{"compound": "Zr₂MnRu", "space_group": "Fm3̄m, #225", "method": "DFT-r2SCAN", "Fermi-level DOS projected onto Zr 4d orbitals (per eV per Zr atom)": 0.78, "Fermi-level DOS projected onto Mn 3d orbitals (per eV per Mn atom)": 1.23, "Fermi-level DOS projected onto Ru 4d orbitals (per eV per Ru atom)": 0.41}
{"compound": "Cs₆TeBr₄", "space_group": "Cmcm, #63", "method": "r2SCAN+rVV10", "nearest-neighbour Cs–Br distance [Å]": 3.49, "nearest-neighbour Cs–Te distance [Å]": 3.67}